Simulation summary

monoclinic HfO2 in P21/c, Sn on Hf's site next to a vacancy of O, charge +2, on the O site with 3 Hf at 2.04 to 2.14 Å; r2SCAN; net Bader charge of one oxygen atom located 3.1 Å from the centre of the defect -1.30 e; net Bader charge of one oxygen atom located 3.2 Å from the centre of the defect -1.34 e; Bader charge on a single Hf atom at 3.3 Å from the defect centre, the lower of 2 distinct values there 2.59 e; Bader charge of one Hf atom 3.3 Å from the defect center (higher value of the 2 types at that distance) 2.66 e; net Bader charge of one oxygen atom located 3.3 Å from the centre of the defect -1.35 e; net Bader charge of one oxygen atom located 3.4 Å from the centre of the defect -1.35 e
a-Ga-Zn-O (cation ratio Ga:Zn = 5:1), O atom (of a hydroxyl; neighbours Ga at 1.86 Å (which has 4 O), Ga at 1.90 Å (5 O); H at 0.983 Å; 0.98 Å from the defect) at interstitial H (charge +1; as a hydroxyl; nearest metals Ga at 2.4 Å, Ga at 2.6 Å, Ga at 2.6 Å, Ga at 2.8 Å and Ga at 3.4 Å); HSE06 on r²SCAN geometries (remark: such values missed their lab check; a learned potential made the glass; includes a lasting rearrangement of the glass); electric quadrupole coupling constant C_Q of the O-17 nucleus 8.03 MHz; EFG asymmetry parameter η 0.48
gas-phase ion-pair formation e⁻ + Hf(SiMe3)(OMe)3 → Hf(SiMe3)(OMe)2⁺ + OCH3⁻ + e⁻; PBE0-D3(BJ)//ωB97X-D3(BJ) (remark: not checked against measurements); thermochemical threshold at 0 K 9.51 eV
Al(CH3)3 on Al-precovered Ru(0001) (13.8 Al/nm²), supercell area of 1.02 nm²; rev-vdW-DF2 (remark: an adsorbed state may be short-lived); shortest Al(adsorbate)–Al(surface) bond length 3.06 Å; r_max(Al–C), adsorbate-internal bonds 2.00 Å
SiH2F* dissociation to SiHF* + H* on Ni-terminated δ-Ni2Si(100) (cell axes ordered b < a < c); r²SCAN+rVV10//rev-vdW-DF2 (remark: the same calculation in rev-vdW-DF2 missed its lab check; the top lies below the separated reactants or products); intrinsic activation energy of the surface step, from the adsorbed reactant 0.38 eV
CO2 on N-terminated ε-TaN(10-11); detailed balance with unit sticking on r²SCAN+rVV10//rev-vdW-DF2 (remark: the same calculation in rev-vdW-DF2 missed its lab check on binding energies); lg(k_des/s⁻¹) at T = 200 °C -14.0; lg(k_des/s⁻¹) at T = 300 °C -8.6; lg(k_des/s⁻¹) at T = 400 °C -4.8
gallium arsenide, interstitial boron (B_{i}) diffusion, path: the lowest for long-range travel, charge +1; HSE06 (remark: a rival form or path lies close; the same calculation in r2SCAN missed its lab check); lowest principal value of the migration dipole tensor, P_saddle − ⟨P_ground⟩ with the ground state averaged over its orientations (positive when it dilates the lattice) -6.1 eV; intermediate principal value of the saddle-point elastic dipole tensor relative to the orientation-averaged ground state (positive = expansive) 0.1 eV; max. principal value of the migration dipole tensor, transition state minus orientational average of the ground state (> 0 for expansion) 8.3 eV
Al(NMe2)3 adsorbed on bare Co(0001), coverage 0.68 × 10¹⁴ cm⁻², molecular state; vdW-DF2; closest bonding distance of adsorbate Al to surface Co 2.67 Å
bare W(110) slab, Hf atom (in C10H9ClHf; bonded to 10 C and Cl, and to 3 W of the surface) of reacted HfCp2Cl2 (split into C10H9ClHf (on W), H (on W) and Cl (on W)), surface concentration Γ = 0.88 nm⁻²; RPBE ΔSCF on r²SCAN+rVV10 geometries (remark: its lab check passed, but had no case like this; its calibration, in a metal, may not carry over; other products may be lower; less sure for a transition metal in a compound); hafnium 4f7/2 electron binding energy below the Fermi level after calibration against a single experimental peak 15.36 eV
gas-phase reaction Al(CH3)3 + cyclo[CH2SiH2CH2SiH2] → Al(CH2SiH2CH2SiH2CH3)(CH3)2, second reactant: a molecular model of a carbosilane ring of two Si; surface modeled: a low-k organosilicate; CCSD(T)//ωB97X-D3(BJ) (remark: not checked against measurements; the new group bends back onto the metal, which a surface may not allow); reaction enthalpy ΔHr (298 K) -115.5 kJ mol⁻¹
cubic gallium antimonide in F-43m, interstitial Na at the coherent twin boundary on (111), rotation-type twin, total supercell charge +1; PBEsol on r²SCAN geometries (remark: not checked against measurements); minimum segregation energy over sites in the planar fault, for the side of the polar fault on which the defect has the lower energy, negative if bound to the fault -0.236 eV
(111)-oriented bixbyite In2O3 with a hydroxylated surface (bridging OH: 3.4 nm⁻²), band of the skeletal bend at Mo bonded to Cl and three O (mixed with the skeletal bend at In bonded to six O; 3 modes per cell) at the reacting site after the step O-H* + MoO2Cl2 → O-MoO2Cl* + HCl, 1.8 nm² surface cell; r²SCAN+rVV10 (remark: such values missed their lab check in r2SCAN+rVV10; the product may have lower forms); intensity-weighted average harmonic wavenumber 339 1/cm; harmonic wavenumber with deuterium substituted for hydrogen 339 1/cm
InGaZnO4 in the amorphous phase, O atom (bonded to 1 In, 1 Ga and 2 Zn; 2.94 Å from the defect) at an O vacancy holding one H (charge +1; as H on metal; the missing O was bonded to 1 Ga and 2 Zn; nearest metals Zn at 1.8 Å, Zn at 2.6 Å, Ga at 3.5 Å, Zn at 3.6 Å and Zn at 3.6 Å); LAK on r²SCAN geometries (remark: such values missed their lab check; a learned potential made the glass; includes a lasting rearrangement of the glass); electric quadrupole coupling constant C_Q of the O-17 nucleus -2.04 MHz
Ti(CH3)Cl2* on Si-terminated C54-TiSi2(111); RPBE//rev-vdW-DF2 (remark: the same calculation in rev-vdW-DF2 missed its lab check; a pose that displaces a surface atom is lower); E_f (vs. Ti(s), CH4(g), HCl(g), H2(g)) -1.55 eV
gas-phase protolysis IrCp(CO)2 + N2H4 → Ir(NH2NH)(CO)2 + CpH; transition-state theory with Eckart tunneling on ωB97M-V//ωB97X-D3(BJ) (remark: this method missed its lab check on rates); log10 per-collision reaction probability (HPL, 100 °C) -21.9; log10 per-collision reaction probability (HPL, 200 °C) -18.4; log10 per-collision reaction probability (HPL, 300 °C) -16.1; log10 per-collision reaction probability (HPL, 400 °C) -14.4
α-cristobalite SiO2(101) with 4.9 single Si-OH groups per nm², reaction O-Mo(NtBu)2(NMe2)* + H → O-Mo(NtBu)2* + HNMe2 (ligand's removal by a hydrogen atom; following O-H* + Mo(NtBu)2(NMe2)2 → O-Mo(NtBu)2(NMe2)* + HNMe2; the grafted Mo is bonded to one O of the surface), 1.63 nm² supercell; r²SCAN+rVV10; change in the transition-state energy on including ZPE, versus separated reactants 0.15 eV; ZPE(separated products) − ZPE(separated reactants) 0.26 eV
cubic ruthenium aluminide in Pm-3m, Pt_{Ru} defect; r2SCAN (remark: not checked against measurements); formation energy above that of the most favorable Pt site, at the Ru-rich extreme where the formation energy of a native defect falls to zero 0.00 eV; formation energy above that of the most favorable Pt site, at the Al-rich extreme where the formation energy of a native defect falls to zero 0.00 eV; formation energy above that of the most favorable Pt site, for chemical potentials at the middle of their allowed range 0.00 eV
non-crystalline In–Ga–Zn oxide with [In]:[Ga]:[Zn] = 2:1:2, O atom (bonded to 1 In and 3 Zn; 3.34 Å from the defect) at an O vacancy (charge +2; the missing O was bonded to 1 In, 1 Ga and 1 Zn; nearest metals Zn at 2.3 Å, Ga at 2.7 Å, In at 3.0 Å, In at 3.1 Å and Ga at 3.4 Å); r2SCAN (remark: not checked against measurements; a learned potential made the glass; without the cell's charged background, about 0.2 eV higher per unit of positive charge; with the core hole its sign may differ); ΔEB(O 1s, initial state) with respect to the pristine-film O average 0.19 eV; initial-state O 1s core-level binding energy shift relative to the same atom in the defect-free structure 0.13 eV
Pca2₁ HfO2 with Sc on 12.5% and Ta on 12.5% of the cation sites, stress-free, single Hf24Sc4Ta4O64 special quasirandom structure, collective polarization reversal through the Pbcm intermediate with oxygen crossing the cation planes; LDA (remark: the same calculation in r2SCAN+rVV10 missed its lab check; real films switch at far lower fields); forward intrinsic coercive field (maximum-slope estimate from the switching path) 19.5 MV/cm; intrinsic coercive field from the maximum slope of the switching path, backward 18.4 MV/cm
first transition state of Si-O bond breaking in the wet etching of SiO2 by aqueous OH⁻ (cluster model Si(OSiH3)(OH)2-OSiH3), 3 further explicit waters, etchant at 1 mol/L, associative path; at this point: Si-O forms and H transfer; ωB97M-V/SMD//B3LYP-D4; Wiberg bond order between the central Si and the leaving O 0.64; IAO net charge q(Si) of the central atom 1.89 e; IAO charge q(O) of the leaving atom -1.03 e; Wiberg bond order (WBO) of the forming silicon–oxygen bond 0.19
monoclinic (P21/c) Hf0.5Zr0.5O2 with Gd on 12.5% of the cation sites and Ta on 12.5% of the cation sites, stress-free, one quasi-random Hf12Zr12Gd4Ta4O64 cell; HSE06 on r²SCAN+rVV10 geometries (remark: not checked against measurements; 4f levels left out); shift of the highest occupied level from its position in the polar Pca2_1 phase, using anion alignment -0.02 eV; E_CBM − E_CBM(polar Pca21 phase), aligned at the anions -0.19 eV
Me3Al adsorbed on Si(100)-(2×1) terminated by one H on each dimer atom, coverage 0.85 × 10¹⁴ cm⁻², molecular state; r²SCAN+rVV10 (remark: not checked against measurements; counts from the monomer, though the vapour can be largely dimers); adsorbate binding energy Eb (more negative = stronger binding) -0.51 eV
cubic iridium in Fm-3m, dissolved Ag; PBEsol on r²SCAN geometries (remark: the same calculation in r2SCAN missed its lab check on differences between solutes); equilibrium vacancy-mechanism diffusion activation energy Q, measured from its lowest-energy site 4.35 eV
Co(CO)3(NO) on clean anatase TiO2(101), coverage 0.86 × 10¹⁴ cm⁻², molecular state; r²SCAN+rVV10; closest bonding distance of adsorbate O to surface Ti 2.55 Å; largest change in Co-C bond length on adsorption -0.019 Å
Si3Ge (P-4m2) with P on 0.694% of the Si sites (2.5×10²⁰ cm⁻³), ordered alloy, periodic array of neutral dopants, site beside 4 Si, at the undoped r2SCAN lattice, site symmetry -42m, no spin-orbit coupling; LAK on r²SCAN geometries (remark: the same calculation in HSE06 missed its lab check; another form is close in energy, and other methods may prefer it); theoretical shift in band-gap energy when the undoped host is given as many electrons, balanced by a uniform positive background charge 0.002 eV
cubic Na3Pt4Ge4 in I-43m, DFT-r2SCAN optimised crystal structure; HSE06 + Boltzmann transport with a constant relaxation time (remark: the same calculation in r2SCAN missed its lab check on Hall coefficients for a constant mean free path); ordinary Hall effect (OHE) coefficient at 295 K (weak field, negative for electrons) 3.87 ×10⁻¹⁰ m³/C
wurtzite AlN with 33.3% La on the cation sublattice, (0001)-oriented film at -1% biaxial strain, single Al32La16N48 special quasirandom structure; r²SCAN+rVV10 (remark: not checked against measurements); static relative permittivity εr normal to c at constant strain 15.83; static dielectric tensor component ε33 at fixed strain 17.60
gaseous CrO2, name: chromium dioxide; ωB97M-V//ωB97X-D3(BJ) (remark: spin-contaminated); energy of the relaxed cation relative to the cation at the neutral geometry -0.44 eV
an isolated pair of neutral Si and Zr atoms, lowest electronic state found, relative to the separate atoms; scalar-relativistic LDA (remark: not checked against measurements); interaction energy at a separation of 0.5 Å 1103.2 eV; interaction energy at a separation of 0.6 Å 617.0 eV; interaction energy at a separation of 0.7 Å 376.0 eV; interaction energy at a separation of 0.8 Å 244.7 eV; interaction energy at a separation of 0.9 Å 163.3 eV; interaction energy at a separation of 1 Å 106.6 eV
AlN(10-10), with one NH2 on each top Al and one H on each top N, Al atom (in CH3AlCl; bonded to C and Cl, and to 2 N of the surface) of the adsorbed product of the step N-H* + AlMe2Cl → N-AlMeCl* + CH4, coverage 1.08 per nm²; HSE06 ΔSCF on r²SCAN+rVV10 geometries (remark: not checked against measurements; the product may have lower forms); Al 2p3/2 CLS (reference: Al bonded to 2 C and Cl in AlMe2Cl gas) -2.46 eV
EI fragmentation Ir(CO)(NH3) + e⁻ → [CO]⁺ + Ir(NH3) + 2e⁻ (gas phase); ωB97M-V//ωB97X-D3(BJ) (remark: not checked against measurements); thermochemical threshold at 0 K 17.47 eV
Ge(100)-(2×1), with one H on each dimer atom, reaction Ge2H6 → GeH2(GeH3)* + H*, 1.28 nm² cell; r²SCAN+rVV10 (remark: this method missed its lab check on barriers); energy barrier with respect to the adsorbed state 1.94 eV; TS energy relative to separated reactants 1.56 eV